Ag2Li7 in No. 162
functional: DFT-PBEsol
density of states within about 0.2 eV of the Fermi energy: 0.354 states/eV per atom

Cd3Se4Sn in No. 139, -1% biaxial strain parallel to (001)
functional: DFT-PBEsol
cell volume per atom: 22.9 Å³/atom

Al3As2GaPSb in No. 44, Imm2-ordered, unlike-pair fraction 100%
functional: PET-MAD-S 1.6+D3(BJ) (machine-learned potential)
ΔEf: -0.46 eV atom⁻¹

LiRhTaTl in No. 216
functional: DFT-PBEsol
lattice parameter a: 6.317 angstrom
volumetric mass density: 13.05 g/cm³
⟨dNN⟩: 2.735 angstrom